Simulation summary

bare TiN(100) vs. amorphous SiO<sub>2</sub> (4.1 OH nm⁻²), initial uptake of bis(cyclopentadienyl)ruthenium after the inhibitor 3-hexyne (100 Pa; a layer with a one-molecule gap in each cell wherever it stays), precursor gas at 10 Pa / transition-state theory on optB88-vdW//r2SCAN+rVV10 (no better than guessing on published processes) (remark: r2SCAN+rVV10 missed its lab check on sticking probabilities; first steps on ideal surfaces, not a film's selectivity; one patch of a glass that a learned potential made; the limits are for a further step that takes 1 s or no time; the slab has a lower form; this approach missed its lab check on selectivity; uptake on TiN(100) is rough) / lower-bound estimate of the decadic logarithm of the uptake-rate ratio of TiN(100) to SiO<sub>2</sub> at 150 °C 3.3 / lower-bound estimate of the decadic logarithm of the uptake-rate ratio of TiN(100) to SiO<sub>2</sub> at 250 °C 1.9 / lower-bound estimate of the decadic logarithm of the uptake-rate ratio of TiN(100) to SiO<sub>2</sub> at 350 °C 0.9 / upper limit of the base-10 logarithm of the uptake rate on TiN(100) relative to SiO<sub>2</sub> at 150 °C 6.1 / upper limit of the base-10 logarithm of the uptake rate on TiN(100) relative to SiO<sub>2</sub> at 250 °C 4.1 / upper limit of the base-10 logarithm of the uptake rate on TiN(100) relative to SiO<sub>2</sub> at 350 °C 2.8
a bilayer of H-MoSTe (S-Mo-Te from the bottom) on MoSe2 in AbA AcA stacking, sites lettered from the bottom, anions in capitals, strained to a common lattice / rev-vdW-DF2 (remark: not checked against measurements; sensitive to the choice of valence shells) / relative energy with respect to AbA BaB stacking 75.62 meV per unit cell / van der Waals gap (distance between facing atomic planes) 3.646 Å
gas-phase dissociative ionization e⁻ + Mn(MeCp) → Mn⁺ + MeCp + 2 e⁻ / r2SCAN-D4//ωB97X-D3(BJ) (remark: not checked against measurements) / thermochemical reaction threshold ΔE(0 K) 9.70 eV
gas-phase dissociative ionization e⁻ + Cu(OMe) → Cu + OCH3⁺ (rearranged) + 2 e⁻ / B2GP-PLYP-D3(BJ)//ωB97X-D3(BJ) (remark: not checked against measurements) / thermochemical reaction threshold ΔE(0 K) 9.67 eV
amorphous indium gallium zinc oxide (In:Ga:Zn = 1:4:1 in atomic ratio) with interstitial oxygen, at a site where it rests at charge 0 as a peroxide ion, with O bonded to Ga at 1.85 Å, and O bonded to Ga at 1.87 Å, Ga at 2.26 Å, Fermi level at the conduction band minimum, against ½O2 / HISS (remark: a learned potential made the glass; not checked against measurements, and a related check on crystals missed; one site in one model; includes a lasting rearrangement of the glass) / charged-state formation energy (q = -2) -2.71 eV
a-SiO<sub>2</sub> of ordinary density, built by bond switching, containing one interstitial Ga atom, defect charge +1, ensemble average over cells / DD-PBE0 on r2SCAN geometries (remark: not checked against measurements; the glass is a bond-switching model) / ΔE‡ for 10 Å migration from the lowest-energy site 0.62 eV
monoclinic HfZrO<sub>4</sub> (hafnium zirconate) [No. 7], Co replacing Hf, alloy with ordered site occupancies, energetically preferred defect structure taken separately for each charge / DD-r2SCAN (remark: not checked against measurements) / (-2/-1) defect level above the top of the valence band 2.35 eV / pressure coefficient of ε(-1/-2) − E<sub>V</sub> 23 meV/GPa / ∂(E<sub>CBM</sub> − ε(-1/-2))/∂P -9 meV/GPa
OH-terminated amorphous Al<sub>2</sub>O<sub>3</sub> (7.2 OH nm⁻²), reaction O-[C2H6ClSi]* + MoCl5 → O-MoCl4* + [C2H6ClSi]Cl at a full inhibitor layer of dichlorodimethylsilane (bound by SiMe2Cl2 + H* → SiC2H6Cl* + HCl; 3.6 per nm²), less one molecule per cell,, 1.11 nm² supercell / optB88-vdW//r2SCAN+rVV10 (remark: not checked against measurements; one patch of a glass that a learned potential made; the slab has a lower form) / ΔE<sub>rxn</sub> (separated reactants → adsorbed products) -0.89 eV
α-quartz GeO2 [P3121], Si on Ge's site, in its lowest form at each charge / DD-r2SCAN (remark: not checked against measurements) / relaxation volume in charge state 0 -3.5 Å³ / rate of change of formation energy with (001) in-plane biaxial tensile strain at charge 0 7 meV/% / strain sensitivity of the defect formation energy under [100] uniaxial tensile stress, signed minimum over orientations (q = 0) -2 meV/% / strain derivative of the defect formation energy for uniaxial stress along [100] (tensile strain positive), charge state 0, maximum over defect orientations 4 meV/%
hydroxylated α-cristobalite SiO<sub>2</sub>(101) (single silanols, 4.9 OH/nm²), surface O atom (bonded to Si, and to Hf of the adsorbate; 0.4 Å below the adsorbate-free surface's top heavy atom) beside the adsorbed product of the step O-H* + Hf(OEt)4 → O-Hf(OEt)3* + EtOH, adsorbed at an areal density of 0.61/nm² / r2SCAN on r2SCAN+rVV10 geometries (remark: the product may have lower forms) / Bader atomic charge q(O) in the electronic ground state -1.48 e / Bader charge on core-ionised O, counting the hole's positive charge -0.84 e
dissociative electron capture by gaseous RhBr(CO) to form the RhBr⁻ anion and neutral CO / PBE0-D3(BJ)//ωB97X-D3(BJ) (remark: not checked against measurements) / thermochemical reaction threshold ΔE(0 K) 0.45 eV
gaseous Ta(NMe2)3⁻, doublet, anion of: tris(dimethylamido)tantalum / ωB97X-D3(BJ) (remark: the ion is at best metastable) / shortest Ta–N bond length (central atom to ligand) 2.014 Å / max. central atom-ligand distance d(Ta-N) 2.050 Å / narrowest N–Ta–N angle 106 ° / max. bond angle N-Ta-N 138 °
wurtzite ZnO [P63mc], Ca migration by the vacancy mechanism, path: the lowest for long-range travel within one plane, on Zn's site, paired with a vacancy of Zn, charge -2 / r2SCAN (remark: a rival form or path lies close; not checked against measurements) / migration volume (positive if pressure raises the barrier) 1.3 Å³ / rate of change of the diffusion barrier with equibiaxial tensile strain in the (001) plane 113 meV/% / minimum strain derivative of the migration barrier over orientations, uniaxial stress along [100] (tensile strain positive) 24 meV/% / max. dE_m/dε over orientations (uniaxial stress ∥ [100], tensile ε > 0) 40 meV/%
melt-quenched amorphous InGaZnO<sub>4</sub> (quench rate 3 K/ps), In atom (bonded to 6 O; 3.88 Å from the defect) at an O vacancy (charge 0; the missing O was bonded to 1 In, 1 Ga and 1 Zn; nearest metals Ga at 1.5 Å, Zn at 1.8 Å, In at 1.8 Å, In at 3.4 Å and Zn at 3.4 Å) / LAK on r2SCAN geometries (remark: such values missed their lab check, which had only other elements; a learned potential made the glass) / C_Q(¹¹⁵In) 205 MHz
a-Si<sub>3</sub>N<sub>4</sub> with an areal density of 4.3 per nm² for NH<sub>2</sub> and 4.3 per nm² for NH, reaction N-[C3H7Cl2Si]* + Ru(EtCp)2 → N-Ru(EtCp)* + [C3H7Cl2Si]EtCp (Ru(EtCp)2 = bis(ethylcyclopentadienyl)ruthenium) at a full inhibitor layer of trichloro(propyl)silane (bound by Si(nPr)Cl3 + H* → SiC3H7Cl2* + HCl; 2.6 per nm²), 10 Pa gas pressure, 1.16 nm² cell / transition-state theory on rev-vdW-DF2//r2SCAN+rVV10 (remark: not checked against measurements; from a constrained structure, not a true saddle; its edge-sharing tetrahedra may be unusually reactive; one patch of a glass that a learned potential made; the final products' energy is unknown; the slab has a lower form; with estimated vibrations) / log10 of the net rate per site in s⁻¹ at 150 °C, ignoring competing reactions -65.3 / log10 of the net rate per site in s⁻¹ at 250 °C, ignoring competing reactions -53.1 / log10 of the net rate per site in s⁻¹ at 350 °C, ignoring competing reactions -44.8
one additional H atom incorporated in an amorphous Ni<sub>50</sub>Zr<sub>50</sub> matrix, in one cell, at the highest saddle of the easiest endless path, with nearby atoms Ni 1.65, Zr 2.06, Zr 2.08, Zr 2.14 Å away, without zero-point energy / RPBE on rescaled r2SCAN geometries (remark: the same calculation in r2SCAN missed its lab check on diffusion barriers; for H in metallic glasses such barriers are mostly above the measured ones; a learned potential made the glass) / activation energy of permeability (per atom, from H<sub>2</sub> gas) -0.06 eV
amorphous In-Ga-Zn oxide (In:Ga:Zn = 5:1:6), O atom (bonded to 2 In, 1 Ga and 1 Zn; 2.70 Å from the defect) at an O vacancy holding two H (charge 0; as two H on metals; the missing O was bonded to 3 In; nearest metals In at 2.0 Å, In at 2.4 Å, In at 2.5 Å, In at 2.6 Å and In at 3.1 Å) / LAK on r2SCAN geometries (remark: such values missed their lab check; a learned potential made the glass; includes a lasting rearrangement of the glass) / ¹⁷O quadrupolar coupling constant C_Q -2.61 MHz
amorphous 5:1:3 indium-gallium-zinc oxide, O atom (bonded to 1 In, 1 Ga and 2 Zn; 3.80 Å from the defect) at interstitial H (charge -1; as a hydroxyl; nearest metals In at 2.5 Å, In at 2.6 Å, In at 2.6 Å, In at 2.7 Å and Zn at 3.4 Å) / r2SCAN (remark: not checked against measurements; a learned potential made the glass; it may ionize in a larger cell; metals trap two of the electrons, and in HSE06 such forms are almost never as stable as charge +1; includes a lasting rearrangement of the glass; without the cell's charged background, about 0.2 eV higher per unit of positive charge; with the core hole its sign may differ) / O 1s binding energy shift in the initial-state approximation, relative to the O mean in the pristine film -0.01 eV / initial-state O 1s core-level shift (CLS) from the same atom's binding energy in the pristine structure 0.30 eV
missing O atom near the interface of an Al<sub>2</sub>O<sub>3</sub> film on Al<sub>0.25</sub>Ga<sub>0.75</sub>N(0001), depth 3.6 Å in a-Al<sub>2</sub>O<sub>3</sub> from interface 1 with the Ga face (0001) of Al<sub>0.25</sub>Ga<sub>0.75</sub>N, site with 3 Al neighbours / HSE06 (remark: one site in one model) / net spin magnetic moment in charge state +1 1 μB / minimum aluminum–aluminum separation across the vacancy in the +1 charge state 3.41 Å / Hirshfeld spin population of the most spin-polarized atom, Al, charge state +1 0.39 μB
hexagonal gallium mononitride, O interstitial defect, μ<sub>tot</sub>(q = -1) = 1 μB, μ<sub>tot</sub>(q = -2) = 0 μB, q = -1 in a metastable atomic configuration / DD-r2SCAN (remark: one charge is never the lowest (negative U); such values missed their lab check) / E<sub>em</sub> for electron capture at q = -1 (vertical, if radiative) 0.51 eV / E<sub>abs</sub> for electron photoemission to the conduction band from q = -2 (vertical) 2.45 eV / E<sub>em</sub>^vert (h⁺ capture, initial q = -2) 1.24 eV / vertical valence-band-to-defect transition energy, initial charge -1 3.18 eV
neutral C atom interacting with a neutral Au atom in vacuum, collision treated classically, repulsive wall only, lowest state found, as a function of relative translational energy / scalar-relativistic CCSD(T) (remark: not checked against measurements) / MTCS at 100 eV 2.70 Å² / MTCS at 300 eV 1.65 Å² / MTCS at 1000 eV 0.842 Å² / MTCS at 3000 eV 0.392 Å²
HF/a-HfO<sub>2</sub> (6.7 F nm⁻²), molecular adsorption, coverage 0.84 nm⁻² / RPBE-D3//r2SCAN+rVV10 (remark: not checked against measurements; one small patch, and a learned potential made the glass; the surface is metastable, as it has a lower form; at best metastable, as a reacted form is lower in r2SCAN+rVV10; a bond of the surface opens) / electronic adsorption energy ΔE<sub>ads</sub>, exothermic negative -0.84 eV
cubic OsSi (osmium monosilicide) [No. 221], Os interstitial / RPBE + transition-state theory with r2SCAN vibrations (remark: the same calculation in r2SCAN missed its lab check on diffusion in compounds; a lower path may exist) / log10 D<sub>d</sub> (D<sub>d</sub> in cm²/s, diffusivity of the defect itself, T = 300 °C) -7.8
reaction Rh(C2H4)2(Cp)* → Rh(cyclo[CCHCHCHCH])(C2H4)2* + H* on Rh(111) precovered with 5.1 O per nm², surface cell area 1.57 nm² / harmonic transition-state theory on optB88-vdW//rev-vdW-DF2 (remark: the same calculation in rev-vdW-DF2 missed its lab check on clean surfaces' barriers; any barrier to entering the layer is left out; may be too fast, as any rise to the separated fragments isn't counted) / log₁₀ of the reaction probability per gas-surface collision at 300 °C, without blocking by the layer 0.0